Compound  Symmetry  Functional  Result
SrLaMnSnO6  No. 1  r2SCAN+U  mean atoms-in-molecules (AIM) charge on Sr 1.62 e; mean atoms-in-molecules (AIM) charge on La 2.16 e; mean atoms-in-molecules (AIM) charge on Mn 1.84 e; mean atoms-in-molecules (AIM) charge on Sn 2.53 e; mean atoms-in-molecules (AIM) charge on O -1.36 e
KTl2I3  Immm  r2SCAN+rVV10  mean atoms-in-molecules (AIM) charge on K 0.82 e; mean atoms-in-molecules (AIM) charge on Tl 0.59 e; mean atoms-in-molecules (AIM) charge on I -0.67 e
lanthanum nickel tin phosphide La2Ni4SnP3  No. 115  r²SCAN  mean atoms-in-molecules (AIM) charge on La 1.54 e; mean atoms-in-molecules (AIM) charge on Ni -0.17 e; mean atoms-in-molecules (AIM) charge on Sn 0.24 e; mean atoms-in-molecules (AIM) charge on P -0.88 e
NaAg(NO3)2  No. 15  r²SCAN  mean atoms-in-molecules (AIM) charge on Na 0.91 e; mean atoms-in-molecules (AIM) charge on Ag 0.79 e; mean atoms-in-molecules (AIM) charge on N 0.90 e; mean atoms-in-molecules (AIM) charge on O -0.58 e
Ti2NbZn  P4/mmm  r²SCAN  mean atoms-in-molecules (AIM) charge on Ti 0.86 e; mean atoms-in-molecules (AIM) charge on Nb -0.72 e; mean atoms-in-molecules (AIM) charge on Zn -1.00 e
Zr-Co-Ir compound Zr2Co2Ir  No. 71  r²SCAN  mean atoms-in-molecules (AIM) charge on Zr 1.57 e; mean atoms-in-molecules (AIM) charge on Co -0.74 e; mean atoms-in-molecules (AIM) charge on Ir -1.67 e
C12H16Cl4N2O6Pt  P-1  r2SCAN+rVV10  mean atoms-in-molecules (AIM) charge on N -1.35 e; mean atoms-in-molecules (AIM) charge on H 0.38 e; mean atoms-in-molecules (AIM) charge on Pt 0.60 e; mean atoms-in-molecules (AIM) charge on C 0.47 e; mean atoms-in-molecules (AIM) charge on O -1.25 e; mean atoms-in-molecules (AIM) charge on Cl -0.54 e
nickel copper germanide Ni6Cu5Ge  No. 71  r²SCAN  mean atoms-in-molecules (AIM) charge on Ni -0.06 e; mean atoms-in-molecules (AIM) charge on Cu 0.04 e; mean atoms-in-molecules (AIM) charge on Ge 0.18 e
AuGeTe4  C2/m  r2SCAN+rVV10  mean atoms-in-molecules (AIM) charge on Au -0.28 e; mean atoms-in-molecules (AIM) charge on Ge 0.34 e; mean atoms-in-molecules (AIM) charge on Te -0.01 e
sodium bismuth zinc telluride NaBiZnTe3  No. 11  r2SCAN+rVV10  mean atoms-in-molecules (AIM) charge on Na 0.86 e; mean atoms-in-molecules (AIM) charge on Bi 0.86 e; mean atoms-in-molecules (AIM) charge on Zn 0.54 e; mean atoms-in-molecules (AIM) charge on Te -0.76 e
Sc-Zn-Al compound Sc5ZnAl4  No. 123  r²SCAN  mean atoms-in-molecules (AIM) charge on Sc 1.31 e; mean atoms-in-molecules (AIM) charge on Zn -1.35 e; mean atoms-in-molecules (AIM) charge on Al -1.31 e
Y3Mg3RhAl2  P-62m  r²SCAN  mean atoms-in-molecules (AIM) charge on Y 1.48 e; mean atoms-in-molecules (AIM) charge on Mg 1.35 e; mean atoms-in-molecules (AIM) charge on Rh -3.53 e; mean atoms-in-molecules (AIM) charge on Al -2.49 e
titanium manganese aluminum carbide TiMn2AlC2  No. 194  r²SCAN  mean atoms-in-molecules (AIM) charge on Ti 1.69 e; mean atoms-in-molecules (AIM) charge on Mn 0.56 e; mean atoms-in-molecules (AIM) charge on Al 0.31 e; mean atoms-in-molecules (AIM) charge on C -1.55 e
palladium tin telluride Pd8Sn2Te  No. 139  r²SCAN  mean atoms-in-molecules (AIM) charge on Pd -0.24 e; mean atoms-in-molecules (AIM) charge on Sn 0.83 e; mean atoms-in-molecules (AIM) charge on Te 0.27 e
CsZn2AsH2  No. 63  r²SCAN  mean atoms-in-molecules (AIM) charge on Cs 0.80 e; mean atoms-in-molecules (AIM) charge on Zn 0.59 e; mean atoms-in-molecules (AIM) charge on As -1.05 e; mean atoms-in-molecules (AIM) charge on H -0.46 e
Y-Ga-Al compound Y4Ga6Al7  No. 229  r²SCAN  mean atoms-in-molecules (AIM) charge on Y 1.48 e; mean atoms-in-molecules (AIM) charge on Ga -1.40 e; mean atoms-in-molecules (AIM) charge on Al 0.36 e
Zr3InC2  P63/mmc  r²SCAN  mean atoms-in-molecules (AIM) charge on Zr 1.74 e; mean atoms-in-molecules (AIM) charge on In -0.95 e; mean atoms-in-molecules (AIM) charge on C -2.14 e
C4H6AgN3  Pna21  r2SCAN+rVV10  mean atoms-in-molecules (AIM) charge on Ag 0.57 e; mean atoms-in-molecules (AIM) charge on C 0.53 e; mean atoms-in-molecules (AIM) charge on N -0.97 e; mean atoms-in-molecules (AIM) charge on H 0.04 e
Sc-Mn-Cu compound Sc6MnCu5  No. 71  r²SCAN  mean atoms-in-molecules (AIM) charge on Sc 1.46 e; mean atoms-in-molecules (AIM) charge on Mn -0.98 e; mean atoms-in-molecules (AIM) charge on Cu -1.56 e
Nb-Ni-Rh-Zn compound NbNiRhZn  No. 216  r²SCAN  mean atoms-in-molecules (AIM) charge on Nb 1.30 e; mean atoms-in-molecules (AIM) charge on Ni -0.38 e; mean atoms-in-molecules (AIM) charge on Rh -1.09 e; mean atoms-in-molecules (AIM) charge on Zn 0.17 e
Sr6SbP2Cl3  No. 12  r2SCAN+rVV10  mean atoms-in-molecules (AIM) charge on Sr 1.46 e; mean atoms-in-molecules (AIM) charge on Sb -1.96 e; mean atoms-in-molecules (AIM) charge on P -2.04 e; mean atoms-in-molecules (AIM) charge on Cl -0.91 e
Mn2GeTe4  No. 62  r2SCAN+rVV10  mean atoms-in-molecules (AIM) charge on Mn 1.00 e; mean atoms-in-molecules (AIM) charge on Ge 0.45 e; mean atoms-in-molecules (AIM) charge on Te -0.61 e
La3YAl8  P3m1  r²SCAN  mean atoms-in-molecules (AIM) charge on La 1.07 e; mean atoms-in-molecules (AIM) charge on Y 1.43 e; mean atoms-in-molecules (AIM) charge on Al -0.58 e
TbAlTeO6  No. 149  r²SCAN  mean atoms-in-molecules (AIM) charge on Tb 2.34 e; mean atoms-in-molecules (AIM) charge on Al 2.59 e; mean atoms-in-molecules (AIM) charge on Te 3.47 e; mean atoms-in-molecules (AIM) charge on O -1.40 e